Simulation summary

| formula | space group | case | method | remark | effective mass of electrons [m_0] |
|---|---|---|---|---|---|
| monoclinic In4AlP2Sb3 | C2 | +1.8% shear deformation between [001] and [010] | r²SCAN | - | 0.05 |
| rhombohedral Sr4HgPb2 | R-3m | - | r²SCAN | doubtful | 0.40 |